| formula | space group | theory | result |
|---|---|---|---|
| Nb5MoSb2 | P-4m2 | r2SCAN | interband imaginary permittivity ε″ at 0.5 eV 55; interband imaginary permittivity ε″ at 0.75 eV 52; interband imaginary permittivity ε″ at 1 eV 44; interband imaginary permittivity ε″ at 1.25 eV 42; interband imaginary permittivity ε″ at 1.5 eV 37; interband imaginary permittivity ε″ at 2 eV 32 |
| Ti4AlCO2 | P63/mmc, #194 | r2SCAN | compression modulus 193 GPa |
| Sc3Rh4Bi | R-3m, #166 | r2SCAN | principal component of the electric field gradient at the bismuth site -6.60 ×10²¹ V/m²; η of the EFG at Bi 0.00; Bi quadrupolar coupling constant CQ (absolute value) 67.4 MHz; max. NQR freq. (Bi) 11.2 MHz |
| Tl6I5Br | C2/m | r2SCAN shifted to the HSE06 gap with spin–orbit coupling | refractive index n at 41° from [100] (λ = 589 nm) 2.75; 589 nm refractive index for polarization 21° off the c-axis 2.76; b-axis refractive index at 589 nm 2.77 |
| HfZr2N | Cmc21, #36 | r2SCAN | number of interstitial electrons per formula unit 0.10 |
| CoPt9Zn2 | P4/mmm, #123 | r2SCAN with spin–orbit coupling | anisotropy constant K 1.52 MJ/m³; MCA energy 1.7 meV per magnetic atom |
| SnBi2Te | P4/nmm, #129 | r2SCAN+rVV10 | density of states at the Fermi energy 0.14 per eV per atom |
| Mn2O2Se | I4/mmm | r2SCAN | compression modulus 114 GPa |
| Ba6PtIn2O | Fm-3m | r2SCAN | net magnetic moment μ 0.2 μB/atom |
| RhIrGa2 | P4/mmm, #123 | r2SCAN | electron occupation of the 4p subshell per gallium atom 2.1; centroid of the occupied Ga 4p PDOS (EF = 0) -5.32 eV |
| ScFeRh2 | Fm-3m, #225 | r2SCAN | modulus of rigidity 74.9 GPa; elastic modulus (E) 197 GPa; Poisson's ratio σ 0.31; volumetric mass density 8.57 g/cm3; bulk modulus 175 GPa; universal anisotropy 0.04 |
| Ag9ZnAl2 | P4/mmm, #123 | r2SCAN | avg. Im ε_inter for λ from 800 to 2500 nm 22 |